Simulation summary

[r2SCAN+rVV10] WMo2Se3Te3, 2D sheet (remark: doubtful): CBM depth below vacuum = 3.64 eV
[HSEsol+SOC] MgTaN2 (101) in I41/amd, 3.8 Å thick: CBM depth below vacuum = 2.83 eV
[PBEsol+D3] CsAuTeSe2 (001) in C2/c, 3.6 Å thick: CBM depth below vacuum = 2.83 eV
[r2SCAN] Th2Al2C3 (010) in Pnnm, 5.8 Å thick: CBM depth below vacuum = 3.03 eV
[HSE06+D3(BJ)] WMoS4 in Cmm2, 2D sheet, 2 layers thick: CBM depth below vacuum = 4.06 eV
[r2SCAN] RbKSe5 (010) in Cm, 8.4 Å thick: CBM depth below vacuum = 3.09 eV
[r2SCAN] NaNiO2 (sodium nickel dioxide) in Pmmn, (100) face, 4.2 Å thick: CBM depth below vacuum = 3.96 eV
[r2SCAN] ZnTe (zinc telluride) in P6422, (11-20) face, 9.2 Å thick: CBM depth below vacuum = 4.09 eV; vs measured: ZnTe (F-43m): electron affinity = 3.5 eV (300 K)
[LDA] Sc2BiSbTe6, sheet (remark: doubtful): CBM depth below vacuum = 4.87 eV
[LDA] HfSHBr, 2D sheet (remark: doubtful): CBM depth below vacuum = 4.47 eV
[HSEsol] Zr3S3Se2Te in Cm, sheet, 2 layers (remark: doubtful): CBM depth below vacuum = 5.05 eV
[r2SCAN+SOC] Sc2Te3 in C2/m, (010) surface, 12.2 Å film: CBM depth below vacuum = 4.27 eV
[r2SCAN+rVV10] Zn5S2SeTe2 (100) in I-4m2, 8.1 Å thick: CBM depth below vacuum = 3.50 eV
[HSE06] CdHg2STe2 in Cmc21, (100) surface, 13.3 Å film: CBM depth below vacuum = 4.28 eV
[PBEsol] PbCdSnS3 in P3m1, (11-20) surface, 4.0 Å film: CBM depth below vacuum = 3.29 eV
[PBEsol] In2Ga2N3As (11-20) in R3m, 8.9 Å thick: CBM depth below vacuum = 4.62 eV
[HISS] BaMgS2 (001) in Pnma, 13.8 Å thick (remark: doubtful: the cell's symmetry or starting geometry may have kept it from a lower structure): CBM depth below vacuum = 3.08 eV
[HSE06] Na5InO4 (001) in Pmmn, 10.9 Å thick: CBM depth below vacuum = 2.77 eV
[r2SCAN] Mg2Cr2O7 (110) in C2/m, 9.9 Å thick: CBM depth below vacuum = 4.60 eV
[r2SCAN] In3BAs2Sb2 (010) in Cm, 8.4 Å thick: CBM depth below vacuum = 3.99 eV
[PBEsol] Ba3IrC3N3 (0001) in P63/m, 5.7 Å thick: CBM depth below vacuum = 1.72 eV
[r2SCAN+D3(BJ)] Ta2Cr2O11 in R-3m, 2D sheet, 2 layers thick: CBM depth below vacuum = 6.50 eV
[HISS] alpha-quartz germanium(IV) oxide (10-11) in P3121, 3.4 Å thick: CBM depth below vacuum = 5.61 eV
[HSEsol] In2Ga4Te3S3, sheet (remark: doubtful): CBM depth below vacuum = 3.96 eV